First-principles data

Formula, System, Functional, Bader charge of La (average) [e], Bader charge of Zr (average) [e], Bader charge of Ta (average) [e], Bader charge of O (average) [e]
antipolar orthorhombic (Pbca) ZrO2 with La on 6.25% of the cation sites and Ta on 6.25% of the cation sites, "clamped to the polar phase's (001) plane at 0% biaxial strain, in its own lowest orientation, one quasi-random Zr28La2Ta2O64 cell", r²SCAN+rVV10, 2.15, 2.69, 3.04, -1.34